Calculated properties

Calculations on a neutral La monovacancy (V_La) (site 2 of 2) in La₂YSc [Cm] (36-atom simulation cell, with respect to the elemental phases) with GGA-PBEsol yield a formation energy E_f of 1.6 eV. Calculations on a neutral Al-on-In antisite (site 4 of 5) in In5AlAs6 [Pm] (24-atom cell, from the pure elements) with MACE-MPA-0 (machine-learned potential) yield a formation energy E_f of -0.3 eV. With r2SCAN+rVV10, we obtain for a neutral P-on-In antisite (P_In) (site 2 of 3) in InAlPSb [Pmm2] (24-atom simulation cell, with respect to the elemental phases) (remark: doubtful: it includes the strain energy of another functional's geometry) a formation energy E_f of 2.2 eV. With DFT-LDA, we obtain for a neutral Zn monovacancy (V_Zn) (site 1 of 2) in ordered Cd₀.₂₅Zn₀.₇₅Se [Pmm2] (32-atom simulation cell, with respect to the elemental phases) (remark: doubtful: it includes the strain energy of another functional's geometry) a formation energy E_f of 3.4 eV. With r²SCAN, we obtain for a neutral Ga interstitial (Gaᵢ) in CaGa₂Al [Pnma] (32-atom simulation cell, with respect to the elemental phases) a formation energy E_f of 0.9 eV. With r²SCAN, we obtain for a neutral Al-on-Fe antisite (Al_Fe) in ordered FeGa₀.₅Al₀.₅ [P4/mmm] (32-atom simulation cell, with respect to the elemental phases) (remark: doubtful: it includes the strain energy of another functional's geometry) a formation energy E_f of -0.8 eV. Calculations on a neutral As interstitial in Co4AsSb3 [Pmm2] (32-atom cell, from the pure elements) with BLYP (remark: doubtful: it includes the strain energy of another functional's geometry) yield a formation energy E_f of 5.1 eV. Calculations on a neutral Hf vacancy (next to 3 S) in Hf3SSeTe4 [P3m1] (36-atom cell, from the pure elements) with PET-OMat-S (machine-learned potential) (remark: doubtful: it includes the strain energy of another functional's geometry) yield a formation energy E_f of 4.2 eV. Calculations on a neutral Fe vacancy in Hf6FeNi [C2/m] (32-atom cell, from the pure elements) with GGA-PBEsol yield a formation energy E_f of 1.2 eV. Calculations on a neutral Sr monovacancy (V_Sr) (site 4 of 4) in Ba₃Sr₅Ti₈O₂₄ [P4/mmm] (40-atom simulation cell, with respect to the elemental phases) with rSCAN (remark: doubtful: it includes the strain energy of another functional's geometry) yield a formation energy E_f of 9.7 eV. Calculations on a neutral Rh-on-vanadium antisite (Rh_V) (site 1 of 2) in TaV₅Rh₂ [P-4m2] (32-atom simulation cell, with respect to the elemental phases) with HSE (remark: doubtful: it includes the strain energy of another functional's geometry) yield a formation energy E_f of -0.3 eV. Calculations on neutral N at an interstitial site (Nᵢ) in LaAg₅ [F-43m] (lanthanum-rich, 24 atoms/cell) with BEEF-vdW (remark: doubtful: it includes the strain energy of another functional's geometry) yield a formation energy E_f of 1.5 eV. Calculations on a neutral Sn vacancy (site 1 of 2) in GeSi3C3Sn [P3m1] (48-atom cell, from the pure elements) with PET-OMat-S (machine-learned potential) yield a formation energy E_f of 3.8 eV. Calculations on a neutral Al monovacancy (V_Al) (site 1 of 2) in Al₂TaNbO₈ [C2] (24-atom simulation cell, with respect to the elemental phases) with HSE (remark: doubtful: it includes the strain energy of another functional's geometry) yield a formation energy E_f of 13.0 eV. With r2SCAN+D4, we obtain for a neutral Al monovacancy (V_Al) (site 3 of 4) in GaAl₂As₂Sb [P1] (48-atom simulation cell, with respect to the elemental phases) (remark: doubtful) a formation energy E_f of 3.5 eV. Calculations on a neutral W-on-Ti antisite (W_Ti) (14-fold site) in Ti₂V₅W₅ [P3m1] (36-atom simulation cell, with respect to the elemental phases) with r2SCAN-L (remark: doubtful: it includes the strain energy of another functional's geometry) yield a formation energy E_f of -0.2 eV.